Computed values

MEAM (force field) run on orthorhombic FeMnNi2 [Pmmm, no. 47], +1% biaxial strain in the (001) plane finished: strain energy = 2.143 meV per atom, avg. in-plane stress (+ = tension) = 2.922 GPa